r2SCAN with HSE06 band edges gives the P vacancy (V_P) in orthorhombic HgP₂ (Pna2₁) (4a site (0.01, 0.73, 0.15), most favorable growth conditions for the defect) (remark: further charges may be stable) a formation energy in the +3 charge state with the Fermi level at the valence band maximum of 1.75 eV, a formation energy in the +2 charge state with the Fermi level at the valence band maximum of 1.33 eV, a formation energy in the +1 charge state with the Fermi level at the valence band maximum of 1.09 eV, a formation energy in the 0 charge state with the Fermi level at the valence band maximum of 1.73 eV and a formation energy in the -1 charge state with the Fermi level at the valence band maximum of 2.60 eV. r2SCAN with HSE06 band edges gives Mg on Tb's site in Tb2S3 (Pnma) (site 4c at 0.01 0.25 0.19) a non-4f unpaired-electron count for net charge +1 of 0.00, a non-4f unpaired-electron count for net charge 0 of 1 and a non-4f unpaired-electron count for net charge -1 of 0.00. r2SCAN gives the cubic ScFe₂ (110) surface (Fd3̄m) (top layer half a layer of Fe, then ScFe) a surface energy per unit area of 2.07 J/m^2. r2SCAN with HSE06 band edges gives Si on Ga's site in ScGa3N4 (Cm) (site 2a at 0.5 0 0.49, in the growth that favours it most) a formation energy ΔE_f with the Fermi level at the center of the bandgap of -0.84 eV. r2SCAN gives the Heusler ScNi₂Sn (100) surface (Fm3̄m) (top layer half a layer of Ni, then ScSn) an E_vac − E_F of 4.18 eV. r2SCAN gives the random-alloy phase of Ti₅Ge₂.₂₅Si₀.₇₅ (P6₃/mcm) an energy of mixing of -0.3 meV per atom, an Ω (regular solution model) of -0.005 eV per shared site, a theoretical density of 5.55 g/cm3 and a relative excess volume V^E/V_Vegard of 0.0 %. DD-RSH-CAM gives a native Ag interstitial (Agᵢ) in monoclinic AgZnPO₄ (P2₁) a (+1/-1) transition level above the valence band of 5.01 eV and a (+1/-1) transition level below the conduction band of 1.16 eV. HSE06 gives the monoclinic RbHgSbSe₃ (010) surface (P2₁/c) (top layer Rb (out of RbSe), then half a layer of Hg, Se (out of RbSe) and 2 Se, from the bulk band edges) an ionisation energy of 4.07 eV.